Calculations on rhombohedral AlInCdO4 (space group No. 160) with DFT-PBEsol yield a hole effective mass mh* harmonically averaged over directions of 2.734 m_e.
With DFT-PBE, we obtain for the (11-20) surface plane of trigonal Al3NiPt (space group No. 156) (8.3 Å thick) a density of electronic states g(E) within roughly 0.2 eV on either side of the Fermi level of 0.382 states/eV per atom.
With DFT-PBEsol, we obtain for tetragonal Nb2HfBa3O9 (space group No. 123) a density of electronic states g(E) within roughly 0.4 eV on either side of the Fermi level of 0.173 states/eV per atom.
Calculations on the (11-20) surface plane of rhombohedral Hf4N3 (space group No. 160) (4.8 Å thick) with DFT-PBE yield a nearest-neighbor distance averaged over all atoms of 2.106 Å, a film thickness measured between the outermost atomic centers of 3.192 Å and a shortest interatomic contact of 2.006 Å.
Calculations on the (100) surface of Ga2AlSbAs2 (space group Imm2) (6.2 Å film) with RPBE (remark: doubtful) yield a vacuum work function of 4.57 eV.
Calculations on a neutral vacancy on the N sublattice (V(N)) (next to 6 In) in rhombohedral InScN2 (space group No. 166) (32-atom supercell, referenced to the pure elements) with DFT (r2SCAN) (remark: doubtful) yield a formation energy of 2.08 eV.
With HSEsol, we obtain for rhombohedral ZnMg3O4 (space group No. 166) a computed max. energy gap near EF of 4.806 eV and a computed occupied-unoccupied gap of 4.806 eV.
Calculations on the (110) surface of YScInN3 (space group I4mm) (7.1 Å film) with DFT-PBEsol (remark: doubtful: it includes the strain energy of another functional's geometry) yield an E_surf of 1.04 J m⁻².
Calculations on the (110) surface plane of cubic hafnium(IV) silicate (space group No. 216) (8.7 Å thick) with DFT-PBE yield a nearest-neighbor distance averaged over all atoms of 1.686 Å, a film thickness measured between the outermost atomic centers of 8.750 Å and a shortest interatomic contact of 1.558 Å.
With DFT-PBE, we obtain for the (110) surface plane of CsCl-type AgLi (11.2 Å thick) a vacuum work function of 3.51 eV.
With HSE06@PBE, we obtain for the (010) surface plane of orthorhombic Ba6SiGeI4 (space group No. 43) (7.1 Å thick) a computed lowest direct band-gap energy E_dir of 0.992 eV.
Calculations on the (100) surface of alpha-CdSO4 (space group Pmn21) (6.5 Å film) with HSE06@PBE yield a computed lowest direct band-gap energy E_dir of 5.205 eV.
With RPBE, we obtain for the (100) surface plane of monoclinic PdFeSi2 (space group No. 4) (13.9 Å thick) (remark: doubtful) a vacuum work function of 4.34 eV.
With MACE-MPA-0 (machine-learned potential), we obtain for the (010) surface plane of monoclinic PdPtSi (space group No. 12) (7.9 Å thick) (remark: doubtful) an E_surf of 1.32 J m⁻².
With HSEsol, we obtain for rhombohedral SnScSbTe4 (space group No. 160) a computed bandgap of 0.59 eV.
Calculations on hexagonal Mo3NbHf2N6 (space group No. 189) with DFT-PBEsol yield a compression modulus of 329 GPa.
Calculations on the (100) surface plane of monoclinic gallium orthoniobate (space group No. 12) (6.0 Å thick) with RPBE (remark: doubtful: it includes the strain energy of another functional's geometry) yield an E_surf of 0.27 J m⁻².
Calculations on a sheet of Ga6Te3Se2S with DFT-PBEsol yield a computed bandgap of 1.07 eV.
With DFT (LDA), we obtain for the (11-20) surface plane of trigonal Zn2HgTe3 (space group No. 156) (4.4 Å thick) a VBM depth below vacuum of 5.40 eV.
With DFT-PBE, we obtain for a neutral vacancy on the Ge sublattice (V(Ge)) in trigonal SiGe (space group No. 156) (simulation box of 36 atoms) (remark: doubtful) a net magnetic moment of the simulation cell (spin only) of 0.500 μB and a largest atomic spin magnetic moment of 0.100 μB.
Calculations on a 2D sheet of monoclinic GaInSeTe (space group No. 8) (2-layer-thick film) with r²SCAN+D3(BJ) (remark: doubtful) yield an electron affinity χ of 4.43 eV.
In the lab, SiO2 (amorphous) shows an electron affinity of 0.9 eV (300 K, approximate). Calculations on the (0001) surface plane of α-quartz silicon(IV) oxide (space group No. 154) (7.3 Å thick) with DFT-PBE yield an electron affinity χ of 4.41 eV.
With DFT-PBE, we obtain for the (110) surface of L10 NiPt (space group P4/mmm) (3.8 Å film) a magnetic moment of 0.61 μB per atom.
With DFT (LDA), we obtain for Pd4Te5Se3 (space group R3) a heat of formation of -0.32 eV/atom.
With MACE-MPA-0 (machine-learned potential), we obtain for the (010) surface plane of monoclinic Rh4SrBaGe4 (space group No. 12) (8.4 Å thick) an E_surf of 1.01 J m⁻².
Calculations on cubic Al4As3P (space group No. 215) with PET-OMat-S (machine-learned potential) yield a mean atomic volume of 22.8 A^3/atom.
With PET-OMat-S (machine-learned potential), we obtain for the (010) surface plane of orthorhombic nickel monogermanide (7.0 Å thick) an E_surf of 1.36 J m⁻².
With AM05, we obtain for the (110) surface plane of cubic GeNiSi (space group No. 216) (7.9 Å thick) (remark: doubtful: it includes the strain energy of another functional's geometry) an E_surf of 1.17 J m⁻².
With DFT (r2SCAN), we obtain for the (11-20) surface of Ba2PCl (space group R-3m) (4.6 Å film) a computed lowest direct band-gap energy E_dir of 1.670 eV.
With DFT-PBE, we obtain for tetragonal AlGaIn2P4 (space group No. 111) a lattice parameter a of 5.715 Å and a lattice constant c of 5.752 Å.
Calculations on Zn-site Ga (Ga(Zn)) (site 3 of 5) in trigonal Zn5CdS3Se3 (space group No. 156) (x_Ga = 20%) with DFT (r2SCAN) yield a lattice parameter a of 4.029 Å, a lattice constant c of 19.42 Å, an average bond length at the dopant site (4 nearest neighbors) of 2.438 Å and a relative change in volume per atom of 3.306 %.
Calculations on the (11-20) surface plane of hexagonal SnCu2Ag (space group No. 187) (6.1 Å thick) with rev-vdW-DF2 (remark: doubtful: the cells may differ in a second way, such as a distortion that only some of them made, so their differences needn't come from the stated change) yield a vacuum work function of 4.54 eV.